Computed values

compound & symmetry & case & measured & theory & remark & ionization energy [eV] \\
\hline
triclinic Cd2P2O7 (cadmium diphosphate) & P-1, no. 2 & (010)-oriented surface, terminated by half a layer of O over O, from the bulk band edges & - & r2SCAN & - & 7.98 \\
orthorhombic CsBeAsO4 & Pna21, no. 33 & (100)-oriented surface, terminated by half a layer of Cs2O2 over BeAs, 2 O, O, O, 2 O, BeAs and Cs2O2, from the bulk band edges & - & HSE06 & - & 6.70 \\
orthorhombic SrB4S7 & Pmn21, no. 31 & (010)-oriented surface, terminated by 2 S over SrB2S, from the bulk band edges & - & r2SCAN & - & 5.82 \\
NiRhF6 & R-3 & (01-12) surface, ending in half a plane of F over 2 F and NiRh, from the bulk band edges & - & r2SCAN & - & 8.31 \\
BaAg2MgV2O8 & P-3 & (10-10) surface, ending in AgO (out of AgVO2) over VO (out of AgVO2) and O, from the bulk band edges & - & HSE06 & - & 7.29 \\
tetragonal PrPS4 & I41/acd, no. 142 & (101)-oriented surface, terminated by 3 S over 2 S, from the bulk band edges & - & r2SCAN & 4f levels left out & 6.16 \\
tetragonal ordered Cd0.75Zn0.25Te & I-42m, no. 121 & (001)-oriented surface, terminated by half a layer of Cd over 2 Te, from the bulk band edges & - & HSE06 & - & 5.47 \\
monoclinic TbO(OH) (terbium oxide hydroxide) & P21/m, no. 11 & (10-1)-oriented surface, terminated by H over O, from the bulk band edges & - & r2SCAN & 4f levels left out & 5.71 \\
kyanite (Al2SiO5) & - & (001)-oriented surface, terminated by 2 O over Al and O, from the bulk band edges & - & HSE06 & - & 8.95 \\
tetragonal Ca3Ti2O7 & I4/mmm, no. 139 & (001)-oriented surface, terminated by O over Ca, from the bulk band edges & - & HSE06 & - & 5.48 \\
hexagonal NaNd3GeS7 & P63, no. 173 & (11-20)-oriented surface, terminated by half a layer of Na2Ge2S2 over 2 S, from the bulk band edges & - & r2SCAN & 4f levels left out & 5.41 \\
Sr3Cu2O5 & Immm & (110) surface, ending in 2 O over Sr3Cu2O3, from the bulk band edges & - & r2SCAN & - & 5.30 \\
57R-carborundum & - & (01-12)-oriented surface, terminated by SiC (out of Si4C4) over half a layer of Si4C4, Si3C3 (out of Si4C4), Si2C2 (out of Si3C3) and Si4C4, from the bulk band edges & SiC (phase not stated): ionisation energy 6.46 eV (p-type; sum of electron affinity and band gap) & HSE06 & - & 6.10 \\
monoclinic Zn2VO3(PO4) & Cm, no. 8 & (010)-oriented surface, terminated by Zn over O, from the bulk band edges & - & HSE06 & - & 8.26 \\
orthorhombic Ag2SnTe2S & Cmc21, no. 36 & (110)-oriented surface, terminated by SnTeS over Ag, from the bulk band edges & - & r2SCAN+rVV10 & - & 5.22 \\
Eu2PdH4 & Pnma & (010) surface, ending in H over Eu2PdH2, from the bulk band edges & - & r2SCAN & - & 2.70 \\
β-cobalt tetraborate & - & (110)-oriented surface, terminated by BO over 3 O, from the bulk band edges & - & r2SCAN+U & - & 7.06 \\
tetragonal Ag3CuIn4Te8 & P-4, no. 81 & (001)-oriented surface, terminated by half a layer of Te over AgIn, 2 Te and CuIn, from the bulk band edges & - & r2SCAN+rVV10 & - & 4.59 \\
orthorhombic TaWO4 & Cmmm, no. 65 & (111)-oriented surface, terminated by 2 O over TaW, from the bulk band edges & - & HSE06 & - & 4.20 \\
cubic NaSbF6 (sodium antimony hexafluoride) & Fm-3m, no. 225 & (100)-oriented surface, terminated by F over NaSbF4, from the bulk band edges & - & r2SCAN & - & 10.56 \\
monoclinic Ca2AlMoO6 & P21/c, no. 14 & (001)-oriented surface, terminated by 2 O over AlMo, from the bulk band edges & - & HSE06 & - & 5.14 \\
half-Heusler YAuSn & F-43m & (110) surface, ending in YAuSn over YAuSn, from the bulk band edges & - & r2SCAN & - & 3.98 \\
Sr4As2O & I4/mmm & (103) surface, ending in half a plane of Sr over As, from the bulk band edges & - & r2SCAN+rVV10 & - & 2.12 \\
tetragonal Tl5Se2I & I4/mcm, no. 140 & (001)-oriented surface, terminated by half a layer of I over 2 Tl, from the bulk band edges & - & r2SCAN+rVV10 & - & 4.59 \\